{"compound": "tetragonal V2O2Te", "space_group": "I41md, No. 109", "method": "LDA+U", "calculated band gap [eV]": 0.00}
{"compound": "BaCl2", "space_group": "P-62m", "system": "-0.5% uniaxial strain along [11-20]", "method": "HSE06@PBE", "calculated band gap [eV]": 5.84}
{"compound": "orthorhombic intermetallic Fe2Co3Au3", "space_group": "Pmmm, No. 47", "system": "at 16 GPa", "method": "PW91", "calculated band gap [eV]": 0.00}
{"compound": "rhombohedral ordered Ge0.3Si0.7", "space_group": "R3m, No. 160", "system": "+0.8% biaxial strain in the (010) plane", "method": "PBEsol", "calculated band gap [eV]": 0.25, "measured": "Ge0.3Si0.7 (alloy, amorphous): optical gap = 1.5 eV (film, hydrogenated amorphous alloy)"}
{"compound": "MoReS2Te2", "space_group": "P3m1", "system": "+0.8% uniaxial strain along [0001]", "method": "vdW-DF2", "calculated band gap [eV]": 0.00}
{"compound": "trigonal MnH2O2", "space_group": "P-3m1, No. 164", "system": "on the lattice of MgH2O2", "method": "HSE06", "calculated band gap [eV]": 3.13}
{"compound": "trigonal lead hafnium zirconium oxide Pb3HfZr2O9", "space_group": "P3m1, No. 156", "system": "+1.5% biaxial strain in the (0001) plane", "method": "HSE06@PBE", "calculated band gap [eV]": 4.08}
{"compound": "TaNb5AsP5", "space_group": "Cm", "system": "+1.5% shear strain between [001] and [010]", "method": "rSCAN", "calculated band gap [eV]": 0.00}
{"compound": "cubic zinc fluoride ZnF2", "space_group": "Fm-3m, No. 225", "method": "HSE06", "calculated band gap [eV]": 5.57, "measured": "ZnF2 (P42/mnm): band gap = 7.0 eV"}
{"compound": "tetragonal Zn2SiO4", "space_group": "I4/mmm, No. 139", "method": "HSE06@PBE", "calculated band gap [eV]": 3.02, "measured": "Zn2SiO4 (willemite, R-3): band gap = 5.4 eV"}
{"compound": "orthorhombic ordered Ta0.5Nb0.5C", "space_group": "Pmma, No. 51", "system": "on the lattice of TaNbN2", "method": "PBE", "calculated band gap [eV]": 0.00}
{"compound": "tetragonal zirconium titanium niobium nitride ZrTi3NbN5", "space_group": "I4mm, No. 107", "system": "+2.4% biaxial strain in the (001) plane", "method": "LAK", "calculated band gap [eV]": 0.00}
{"compound": "SiGe", "space_group": "R-3m", "method": "GLLB-SC", "calculated band gap [eV]": 0.68, "measured": "Si0.5Ge0.5 (alloy, amorphous): optical gap = 1.45 eV (film, hydrogenated a-Si,Ge:H, about 50 at.% Ge, glow discharge, Tauc plot)"}
{"compound": "Al3As2Sb", "space_group": "P3m1", "method": "LDA", "calculated band gap [eV]": 0.42}
{"compound": "cubic sodium potassium iridium fluoride Na2KIrF6", "space_group": "Fm-3m, No. 225", "system": "on the lattice of Na2KAlF6", "method": "PBE", "calculated band gap [eV]": 1.40}
{"compound": "orthorhombic SrHgPCl", "space_group": "Pmm2, No. 25", "method": "PW91", "remark": "doubtful: the gap is so narrow that the bands may be crossed or inverted", "calculated band gap [eV]": 0.14}